Q: What does r2SCAN give for Bi₂ZnO₆ [P4₂/mnm]?
A: The bulk modulus is 148 GPa.